DFT results

α-cristobalite SiO2(101) with 4.9 single silanols per nm², band of the symmetric C-H stretch of CH3 bonded to N (one mode per cell) at the reacting site after the step O-HfCl3* + MeNH2 → O-HfCl2(NHMe)* + HCl (earlier: HfCl4 binds at O-H and loses Cl as HCl), 1.6 nm² cell by PBEsol (remark: not checked against measurements; another conformer than in r2SCAN+rVV10; the product may have lower forms) -> infrared intensity (per cell, field normal to the surface) 0.2 km/mol
otherwise H-covered Si(111), band of the bend of SiH bonded to three Si (4 modes per cell) beside the reacting site before the step SiHCl3(g) → SiHCl2* + Cl* (at two neighbouring top atoms (bare Si and bare Si)), 1.2 nm² cell by r2SCAN+rVV10 (remark: not checked against measurements) -> infrared intensity (per cell, field normal to the surface) 0.0 km/mol
iridium(111) carrying a quarter monolayer of oxygen in fcc hollows, (2×2), band of the bend of CH bonded to two C and Ru (the 2nd highest in wavenumber of 6 such; one mode per cell) at the reacting site after the step RuCp2 → Ru(C5H5)* + C5H5*, 1.0 nm² surface cell by r2SCAN+rVV10 (remark: not checked against measurements; the product may have lower forms) -> infrared intensity (per cell, field normal to the surface) 0.0 km/mol
surface-hydroxylated α-Al2O3(0001) with bridge-bonded OH at an areal density of 15.3 nm⁻², band of the bend of OH bonded to two Al (the 2nd highest in wavenumber of 4 such; one mode per cell) at the reacting site after the step O-SiMe3* + AlMe3 → O-AlMe2* + SiMe4 (earlier: SiMe3(NMe2) binds at O-H and loses NMe2 as HNMe2), 1.4 nm² surface cell by rev-vdW-DF2 (remark: not checked against measurements; the product may have lower forms) -> infrared intensity (per cell, field normal to the surface) 30 km/mol